First-principles data

Task: estimate the PBE result for erbium rhodium telluride (ErRhTe) in F-43m, cubic.
Answer: density 9.66 g/cm³, energy above competing phases -69 meV/atom and states at Fermi level 0.01 per eV per atom

Q: What does r²SCAN give for FeB-type CuLa?
A: The density is 6.84 g/cm³, the energy above competing phases is -18 meV/atom, the cohesive energy is 4.08 eV/atom and the states at Fermi level is 0.60 per eV per atom.

Task: estimate the r²SCAN+rVV10 result for lanthanum antimonide (La2Sb) in I4/mmm, tetragonal.
Answer: density 6.81 g/cm³, energy above competing phases -36 meV/atom, cohesive energy 4.84 eV/atom and states at Fermi level 0.91 per eV per atom
In experiments on it, the density is 6.87 g/cm³ (298 K, X-ray density).

Task: estimate the r²SCAN result for intermetallic GdYGa2Al2 in P-6m2, hexagonal.
Answer: density 5.61 g/cm³, energy above competing phases 29 meV/atom, cohesive energy 4.14 eV/atom and states at Fermi level 0.39 per eV per atom

Q: What does r²SCAN give for molybdenum monoboride in I4_1/amd, tetragonal?
A: The density is 8.61 g/cm³, the energy above competing phases is -107 meV/atom, the cohesive energy is 6.44 eV/atom and the states at Fermi level is 0.31 per eV per atom.
As measured, it has a density of 8.8 g/cm³ (α).

Q: What does r²SCAN give for intermetallic SrAg3In2 in P6/mmm, hexagonal (no spin)?
A: The density is 7.54 g/cm³, the cohesive energy is 2.79 eV/atom and the states at Fermi level is 0.39 per eV per atom.

Task: estimate the r²SCAN+rVV10 result for TlAuI3 in C2/m.
Answer: density 6.90 g/cm³ and cohesive energy 2.43 eV/atom

Task: estimate the r²SCAN result for zirconium nickel silicide (ZrNi4Si3) in P4/mmm, tetragonal.
Answer: density 6.55 g/cm³, energy above competing phases 63 meV/atom, cohesive energy 5.45 eV/atom and states at Fermi level 0.53 per eV per atom

Q: What does PBE give for intermetallic UScCoIr5 in P4/mmm, tetragonal?
A: The density is 17.36 g/cm³, the energy above competing phases is 17 meV/atom, the cohesive energy is 7.09 eV/atom and the states at Fermi level is 0.84 per eV per atom.

Q: What does r²SCAN+rVV10 give for RbCuCl2 in C2/m?
A: The density is 3.37 g/cm³, the energy above competing phases is 76 meV/atom and the cohesive energy is 3.30 eV/atom.

Task: estimate the r²SCAN+rVV10 result for VBa2SeS4 in C2/m, monoclinic.
Answer: density 4.04 g/cm³ and cohesive energy 4.72 eV/atom

Q: What does r²SCAN give for ruthenium beryllium silicide (Ru2BeSi) in Fm-3m, cubic?
A: The density is 8.63 g/cm³, the cohesive energy is 5.83 eV/atom and the states at Fermi level is 0.63 per eV per atom.

Task: estimate the r²SCAN result for titanium vanadium germanide (TiVGe) in I4/mmm, tetragonal.
Answer: density 6.34 g/cm³ and cohesive energy 5.04 eV/atom

Q: What does r²SCAN give for sodium cobalt iron oxide (Na2CoFe2O5) in P2_1, monoclinic?
A: The density is 3.80 g/cm³, the energy above competing phases is 43 meV/atom and the cohesive energy is 4.67 eV/atom.

Q: What does r²SCAN give for Ti4Ta3V in Im-3m (no spin)?
A: The density is 9.66 g/cm³, the cohesive energy is 5.74 eV/atom and the states at Fermi level is 2.113 per eV per atom.

Q: What does r²SCAN give for barium rhodium fluoride (BaRhF8) in P-1, triclinic?
A: The density is 4.72 g/cm³, the energy above competing phases is 27 meV/atom, the cohesive energy is 3.68 eV/atom and the states at Fermi level is 0.60 per eV per atom.